| compound | space group | case | method | result |
|---|---|---|---|---|
| NbVF6 | I4/mmm | +2% biaxial strain in the (110) plane, other dimensions held | DFT (PBEsol) | average nearest-neighbor distance 2.002 Å; smallest first-neighbour distance of niobium 1.990 Å; maximum first-shell Nb–neighbour separation r_max 2.021 Å |
| TlVF8 | Amm2 | on the lattice of TlNbF8 | hybrid DFT (HSE06) | average nearest-neighbor distance 1.906 Å; average V-site bond length (6 nearest neighbors) 1.795 Å |